C$_{10}$H$_{34}$N$_4$Li$_2$O$_{22}$P$_4$ (P-1, #2) was studied in HSE06+D3 (remark: doubtful), where its electron effective mass equals 4.81 m₀.
Within r2SCAN meta-GGA, BeZn$_6$Se$_7$ (R3m, #160) is found to have an electron effective mass of 0.14 m₀.
MgSc$_2$SiO$_6$ (P-6m2, #187) was studied in optPBE-vdW, where its electron effective mass equals 0.64 m₀.
C$_6$H$_4$Br$_2$S (P2$_1$/c, #14) (at a pressure of 1.5 GPa) was studied in r2SCAN+D3(BJ) (remark: doubtful), where its electron effective mass equals 3.39 m₀.